Simulation summary

Calculations on the initial uptake of trichloro(cyclopentadienyl)hafnium with no inhibitor on clean Cu(111) compared with amorphous Al2O3 with an OH density of 7.2 nm⁻² (precursor at 10 Pa) with transition-state theory on rev-vdW-DF2//r²SCAN+rVV10 (no better than guessing on published processes) (remark: this method missed its lab check on sticking probabilities; first steps on ideal surfaces, not a film's selectivity; one patch of a glass that a learned potential made; the limits are for a further step that takes 1 s or no time; the slab has a lower form; this approach missed its lab check on selectivity; uptake on Al2O3 may be too high) yield a lower bound on log10 of the ratio of uptake rates, Cu(111) to Al2O3, at 150 °C of -9.6, a lower bound on log10 of the ratio of uptake rates, Cu(111) to Al2O3, at 250 °C of -11.2, a lower bound on log10 of the ratio of uptake rates, Cu(111) to Al2O3, at 350 °C of -12.1, an upper limit of the log10 uptake-rate ratio Cu(111)/Al2O3 at 150 °C of -0.1, an upper limit of the log10 uptake-rate ratio Cu(111)/Al2O3 at 250 °C of -0.6 and an upper limit of the log10 uptake-rate ratio Cu(111)/Al2O3 at 350 °C of -1.2.